DFT results

Formula, Symmetry, Case, Method, Result
Cu2In, Cmcm, "biaxial ε_∥ = +1%, (001) plane", MS-B86bl, electronic density of states near the Fermi level (within about 0.2 eV) 0.276 states/eV per atom
CsBeBrCl2, Cc, -1.2% uniaxial strain along [100], r²SCANh, computed minimum direct band gap 6.539 eV